Simulation summary

[r2SCAN meta-GGA] N at the [1-10]-tilt Σ11 (113) symmetric grain boundary in fcc Rh, interstitial site, solute coverage 8.35 atoms/nm²: shortest nitrogen-rhodium distance = 1.86 angstrom, Bader charge of the N solute = -0.86 e, segregation-induced normal expansion of the grain boundary, relative to the undecorated boundary = 0.51 angstrom